DFT results

Fe3MnTa2(0001) slab (space group P63/mmc)
functional: r2SCAN meta-GGA
surface energy: 2.8 J/m²

SiTi2 (space group I4/mcm)
functional: r2SCAN meta-GGA
shear modulus: 109 GPa
Young's modulus: 263 GPa

Co7Fe3(310) slab (space group C2/m)
functional: r2SCAN meta-GGA
work function: 4.5 eV

tetragonal strontium molybdate(VI)
functional: derived from r2SCAN and from the RPA on formation and cohesion (on r2SCAN's orbitals)
excess of the RPA's formation energy over the functional's: 0.122 eV per atom

Ba4O10Sn3 (space group Cmce)
functional: r2SCANh
calculated least direct gap: 4.66 eV
density: 6.413 g/cm³
energy above competing phases: 84 meV/atom

HgIn2Te2 (space group P21/m)
functional: the RPA on formation and cohesion (on r2SCAN's orbitals)
cohesive energy by the RPA: 2.18 eV per atom

Bi3O6Sc (space group R-3)
functional: HSE06 hybrid DFT
calculated band gap: 3.5 eV

KCr3S5 (space group C2/m)
functional: r2SCAN meta-GGA
formation energy: -1.2 eV per atom

dipotassium ditelluride (space group P63/mmc)
functional: HSE06 hybrid DFT
formation energy: -1.0 eV per atom

S2TlY (space group R-3m)
functional: r2SCAN+rVV10
magnetic moment: 0.0 μB per atom

Mn3Co4Al (space group I4/mmm), (102) surface
functional: r2SCAN meta-GGA
surface energy: 2.6 J/m²

AlFO4Sr3(101) slab (space group I4/mcm)
functional: r2SCAN meta-GGA
remark: may be polar
surface energy: 1.5 J/m²